First-principles data

thermal atomic layer deposition of molybdenum on Mo(110) from sequential pulses of bis(toluene)molybdenum and HCHO, doses: 10 Pa for 2 s then 100 Pa for 10 s, with 5 s purges; a mean-field microkinetic model on rev-vdW-DF2 (worse than guessing on published processes) (remark: this model missed its lab check; the model has no sink for the precursor's carbon, so any that stays limits growth; saturation is unsure, as dense layers rebuild the surface; no growth of Mo, with solid C favoured; that may be false, as this functional puts deposition too far uphill); net areal density of Mo atoms added per cycle at 100 °C 0.00 atoms/nm²; net areal density of Mo atoms added per cycle at 200 °C 0.00 atoms/nm²; net areal density of Mo atoms added per cycle at 300 °C 0.00 atoms/nm²; net areal density of Mo atoms added per cycle at 400 °C 0.00 atoms/nm²